r2SCAN+SOC predicts that a (010)-oriented TlCuTiTe<sub>3</sub> surface (space group P2<sub>1</sub>/m) (7.8 Å film) (remark: doubtful: it includes the strain energy of another functional's geometry) has a surface formation energy of 0.30 J/m^2. DFT (PBEsol) predicts that a (110)-oriented L21 HfNi<sub>2</sub>Al surface (10.6 Å film) has a surface formation energy of 1.96 J/m^2. MS-PBEl predicts that a (11-20)-oriented YbAl<sub>2</sub>Si<sub>2</sub> surface (space group P-3m1) (16.5 Å film) (remark: doubtful: it includes the strain energy of another functional's geometry) has a surface formation energy of 0.97 J/m^2. r2SCAN meta-GGA predicts that the (10-10) surface of LiOsF6 (space group R-3) (4.6 Å film) has a surface formation energy of 0.23 J/m^2. r2SCAN meta-GGA predicts that a (001)-oriented Cr<sub>3</sub>C surface (space group Pnma) (11.2 Å film) has a surface formation energy of 3.02 J/m^2. HSE06 hybrid DFT gives the (110) surface of Co2PdNi2 (space group I4/mmm) (3.6 Å film) (remark: doubtful: it includes the strain energy of another functional's geometry) a surface formation energy of 1.47 J/m^2. MACE-MPA-0 (machine-learned potential) predicts that a (110)-oriented Ta<sub>2</sub>WMn surface (space group P4/mmm) (6.6 Å film) has a surface formation energy of 2.74 J/m^2. HSE06 hybrid DFT gives the (11-20) surface of Pb2CdSeTe2 (space group P3m1) (8.7 Å film) a surface formation energy of 0.14 J/m^2. DFT (PBEsol) gives the (10-10) surface of Ba6IrPt (space group R-3) (11.0 Å film) a surface formation energy of 0.36 J/m^2. DFT-LDA gives a (10-10)-oriented Pd<sub>2</sub>Ag<sub>7</sub> surface (space group P-31m) (4.3 Å film) (remark: doubtful: it includes the strain energy of another functional's geometry) a surface formation energy of 1.75 J/m^2. optB88-vdW predicts that the (100) surface of SrRhGa (space group P4/nmm) (4.4 Å film) (remark: doubtful: it includes the strain energy of another functional's geometry) has a surface formation energy of 1.05 J/m^2. DFT (PBEsol) gives a (010)-oriented Ag<sub>3</sub>SF<sub>2</sub> surface (space group Immm) (4.9 Å film) a surface formation energy of 0.43 J/m^2. HSE06 hybrid DFT gives a (010)-oriented ordered Cs<sub>0.4</sub>Li<sub>0.6</sub>I surface (space group C2/m) (9.3 Å film) a surface formation energy of 0.09 J/m^2. PET-OMat-S (machine-learned potential) predicts that a (100)-oriented Fe<sub>4</sub>Pd<sub>5</sub> surface (space group I4/mmm) (8.0 Å film) has a surface formation energy of 1.70 J/m^2. HSE06 hybrid DFT gives a (110)-oriented L21 TaNi<sub>2</sub>Ga surface (8.4 Å film) (remark: doubtful: it includes the strain energy of another functional's geometry) a surface formation energy of 2.16 J/m^2. DFT (PBEsol) gives a (100)-oriented ordered Hg<sub>0.5</sub>Zn<sub>0.5</sub>Se surface (space group Pna2<sub>1</sub>) (14.3 Å film) a surface formation energy of 0.25 J/m^2. HSE06 hybrid DFT predicts that the (010) surface of Cs2Tl3Cl5 (space group C2/m) (4.6 Å film) has a surface formation energy of 0.08 J/m^2. CHGNet 0.3.0 (machine-learned potential) gives the (100) surface of BaIr2In5 (space group Immm) (6.5 Å film) a surface formation energy of 0.46 J/m^2. HISS predicts that the (100) surface of AgInSe2 (space group Pna21) (14.6 Å film) (remark: doubtful: it includes the strain energy of another functional's geometry) has a surface formation energy of 0.36 J/m^2. HSE03 gives a (001)-oriented TaSn surface (space group P2<sub>1</sub>3) (10.8 Å film) (remark: doubtful: it includes the strain energy of another functional's geometry) a surface formation energy of 1.46 J/m^2. HISS predicts that a (001)-oriented Y<sub>5</sub>InTe<sub>4</sub> surface (space group I4/m) (9.1 Å film) (remark: doubtful: it includes the strain energy of another functional's geometry) has a surface formation energy of 0.53 J/m^2. PET-OMat-S (machine-learned potential) gives a (101)-oriented ScTi<sub>2</sub>Ga<sub>4</sub> surface (space group I4/mmm) (12.5 Å film) a surface formation energy of 1.29 J/m^2. HSE06 hybrid DFT gives the (100) surface of Hf2RuSi2 (space group P4/mbm) (15.6 Å film) (remark: doubtful: it includes the strain energy of another functional's geometry) a surface formation energy of 2.55 J/m^2. PBEsol+D3(BJ) predicts that a (010)-oriented RbAu<sub>2</sub>PSe<sub>4</sub> surface (space group I222) (12.0 Å film) (remark: doubtful: it includes the strain energy of another functional's geometry) has a surface formation energy of 0.38 J/m^2. MS1 predicts that the (110) surface of Mn2PtPd (space group Pmmm) (8.9 Å film) (remark: not the ground state; doubtful: it includes the strain energy of another functional's geometry) has a surface formation energy of 1.52 J/m^2. r2SCAN meta-GGA gives a (11-20)-oriented Fe<sub>2</sub>PtNi surface (space group R-3m) (3.9 Å film) a surface formation energy of 2.05 J/m^2. DFT (PBEsol) predicts that a (110)-oriented Ce<sub>2</sub>Ru<sub>2</sub>Al surface (space group Cmce) (10.1 Å film) (remark: doubtful: the cells may differ in a second way, such as a distortion that only some of them made, so their differences needn't come from the stated change) has a surface formation energy of 1.37 J/m^2. SevenNet-0 (machine-learned potential) predicts that a (100)-oriented Nb<sub>3</sub>Rh<sub>7</sub> surface (space group C2/m) (6.9 Å film) has a surface formation energy of 2.13 J/m^2. r2SCAN meta-GGA gives a (11-20)-oriented Sc<sub>4</sub>Ag<sub>2</sub>CuAl surface (space group R-3m) (9.5 Å film) a surface formation energy of 1.28 J/m^2. HSE06 hybrid DFT gives a (100)-oriented LaCoBN surface (space group P4/nmm) (9.2 Å film) (remark: doubtful: it includes the strain energy of another functional's geometry) a surface formation energy of 1.95 J/m^2. r2SCAN meta-GGA gives a (010)-oriented YScGe<sub>2</sub> surface (space group Pmc2<sub>1</sub>) (16.7 Å film) a surface formation energy of 1.55 J/m^2. r2SCAN+SOC gives a (11-20)-oriented NbW<sub>2</sub>AlN<sub>4</sub> surface (space group P3m1) (4.5 Å film) (remark: doubtful: it includes the strain energy of another functional's geometry) a surface formation energy of 1.55 J/m^2.